Simulation summary

Formula & Symmetry & Functional & Atomic volume [Å3/atom] \\
\hline
Hg$_3$Sb & No. 47 & PBEsol & 25.2 \\